Computed values

| Crystal | Symmetry | System | Method | Remark | Result |
|---|---|---|---|---|---|
| GdMg3 | Fm-3m | - | r2SCAN | not the ground state | magnetic moment 1.9 μB/atom |
| AsLa2O8V | I-4m2 | - | PET-MAD-S 1.6 (machine-learned potential) | - | shear modulus (Hill average) 34.84 GPa; Young's modulus (Hill average) 94.40 GPa; elastic constant C11 183.1 GPa; elastic constant C12 36.01 GPa; elastic constant C13 75.96 GPa; elastic constant C33 270.1 GPa |
| La2Rh4InSn3 | P-4m2 | neutral In-on-Sn antisite (4-fold site), 30-atom cell | r²SCAN+SOC | - | density of states within about 0.4 eV of the Fermi level 0.694 states/eV per atom |
| SiSn | P3m1 | P incorporated on the Sn sublattice (site 1 of 4), on 1 of 16 sublattice sites | r2SCAN | doubtful: the moment doesn't fit the electron count, so bands are partly filled on this k-mesh | net spin moment of the cell 0.778 μB; largest spin moment on one atom 0.071 μB |
| AsSe3Y4 | Pm-3m | neutral Y self-interstitial, supercell size: 32 atoms | HSE06 | - | density of states within about 0.4 eV of the Fermi level 0.387 states/eV per atom |
| Ti3Al | I4/mmm | - | TM | - | density of states within about 0.4 eV of the Fermi level 1.079 states/eV per atom |
| Ag3Ba2In6 | P31m | neutral In monovacancy (4-fold site), 33-atom supercell, referenced to the pure elements | BEEF-vdW | doubtful: it includes the strain energy of another functional's geometry | formation energy 0.6 eV |
| BaCu2In | P6_3/mmc | (10-10) facet, 3.9 Å thick | r2SCAN | - | mean distance to the nearest neighbour 2.649 Å; distance between the film's outermost nuclei 2.334 Å; shortest distance between two atoms 2.422 Å |
| MoAl5 | R-3c | Cu substituting for Mo, 1 in 8 | r2SCAN | - | lattice constant a 4.888 Å; lattice constant c 26.37 Å; mean distance from the doped site to its 12 nearest neighbours 2.787 Å; change in volume per atom 0.002 % |
| BaCaTe4 | P4/nbm | - | N12 | doubtful: it includes the strain energy of another functional's geometry | formation energy -1.0 eV/atom |
| CrMo | Fd-3m | (0 0 1) facet, 12.0 Å thick | PBEsol | doubtful | work function 3.9 eV |
| SiAsS | - | neutral Si vacancy in a sheet, 36-atom cell, from the pure elements | HSE06 | - | formation energy 4.0 eV |
| Si3As4 | P-43m | neutral As vacancy, 28-atom cell, As-rich | PBEsol+D3(BJ) | - | formation energy 2.1 eV |
| SrAgTeF | P4/nmm | (100) surface, 8.6 Å film | HSE06 | - | theoretical band gap 1.5 eV |
| MoV | Fd-3m | (1 1 0) facet, 17.2 Å thick | v2-sregTM | - | density of states within about 0.2 eV of the Fermi level 0.940 states/eV per atom |
| O3PdRa2 | Immm | (0 0 1) facet, 20.2 Å thick | r²SCAN+SOC | doubtful: it includes the strain energy of another functional's geometry | surface energy 0.4 J/m2 |
| BiInMg2 | Pmmn | (1 0 0) facet, 8.0 Å thick | PET-OMAD-S (machine-learned potential) | - | surface energy 0.4 J/m2 |
| Ni8Ru | I4/mmm | neutral Ru antisite on the Ni site (next to 11 Ni and 1 Ru), 27-site supercell, μ_Ni at the Ni-rich limit | r²SCAN+rVV10 | - | formation energy 0.2 eV |
| AsCsF4 | C2 | (1 0 0) facet, 11.4 Å thick | HSEsol+SOC | - | electron affinity 1.5 eV |
| Ta5Mn4Rh | P4/mmm | (101) surface, 11.8 Å film | HSE06 | - | theoretical band gap 0.0 eV |
| OsTlO3 | R-3 | - | r2SCAN | doubtful: it includes the strain energy of another functional's geometry | formation energy -1.0 eV/atom |
| AuSr2 | I4/mcm | neutral N in an interstitial position, 24-site supercell, μ_Au at the Au-rich limit | PBEsol | - | formation energy -1.2 eV |
| PS3Sc8Te3 | R-3m | neutral Sc monovacancy (next to 3 S), 30-atom supercell, referenced to the pure elements | OFR2 | doubtful: it includes the strain energy of another functional's geometry | formation energy 1.2 eV |
| BiNSr3 | P6_3/mmc | O incorporated on the N sublattice, on 1 of 6 sublattice sites | r2SCAN | doubtful | substitution energy -3.3 eV |